First-principles data

With r²SCAN, we obtain for Mg1 S1 Te4 Zn4 in I4̄m2 ([110] axis strained uniaxially by +4.5%) a calculated direct gap E_g,dir of 1.704 eV.
With r²SCAN, we obtain for Al3 O14 Sb1 Si2 Sr3 in P321 (ε_biax = +1.5% in the (0001) plane, all other strains zero) a calculated direct gap E_g,dir of 4.735 eV.
Calculations on Al3 Ni2 Ru1 in P3̄m1 with PBEsol+DMFT yield a largest persistent d-electron local moment in the paramagnet of 0.090 Bohr magnetons, an instantaneous d-shell moment (maximum over sites) of 1.349 Bohr magnetons and a quasiparticle mass renormalization of 1.190.
Calculations on Al4 Cr3 In4 in Cm with BEEF-vdW (remark: not the ground state) yield an average DOS within approximately ±0.4 eV of the Fermi level of 0.605 states/eV per atom, an electron spin polarization in an energy window around E_F of -18.38 % and a largest single-site spin moment (m_max) of 3.016 Bohr magnetons.
Calculations on Ag3 Cu1 Hg2 S8 Si2 in P1 (P = 1.5 GPa) with evGW0@r²SCAN yield a calculated direct gap E_g,dir of 1.420 eV.
Calculations on CsRbAgBi in Ama2 with GGA-PBEsol (remark: without LO-TO splitting) yield a highest phonon wavenumber at q = 0 (without LO–TO splitting) of 168 cm^-1.
With PBEsol+D3, we obtain for Br6 Cu2 Te1 in R3̄ (remark: doubtful: it includes the strain energy of another functional's geometry) a formation energy from the elements of -0.5 eV per atom.
With r²SCAN, we obtain for N1 Sc4 Ti2 in I4/mmm a magnetic moment per atom of 0.9 Bohr magnetons per atom.
Calculations on N2 V1 Zr1 in P3m1 with r²SCAN yield a cell volume per atom of 10 Å³ per atom.
Calculations on C₁₆H₂₈N₂S₂Zn in C2 with r²SCAN+D3(BJ) yield a directional harmonic mean hole mass ⟨1/m_h*⟩⁻¹ of 2.295 m_0.
With r²SCAN, we obtain for UIn3 in Pm-3m a magnetic moment per atom of 0.0 Bohr magnetons per atom.
With SG4, we obtain for Ti3MnPd4 in P4/mmm (-0.8% biaxial strain in the (001) plane) an average DOS within approximately ±0.2 eV of the Fermi level of 0.625 states/eV per atom, a strain energy of 0.899 meV/atom and an average in-plane normal stress (+ tensile, − compressive) of -1.273 GPa.
With rVV10, we obtain for (benzene)tricarbonylchromium (C₉H₆CrO₃) in P2₁/m (P = 2 GPa) (remark: doubtful: the cell isn't fully relaxed) a calculated energy band gap of 2.9 eV.
Calculations on ZnBe4S2Se3 in I-4m2 with SevenNet-l3i5 (machine-learned potential) yield an isotropic shear modulus μ (Hill approximation) of 41.08 GPa, an E_VRH of 105.0 GPa, an elastic stiffness coefficient c11 of 141.0 GPa, an elastic stiffness coefficient c12 of 32.84 GPa, an elastic stiffness coefficient c13 of 60.68 GPa and an elastic stiffness coefficient c33 of 118.6 GPa.
With LDA, we obtain for Mn2B in I4/mcm (+3% uniaxial strain along [100], other dimensions held) an average DOS within approximately ±0.2 eV of the Fermi level of 0.838 states/eV per atom.
Calculations on Cd3 Tm1 in Pm3̄m with GGA-PBEsol yield a calculated energy band gap of 0.0 eV.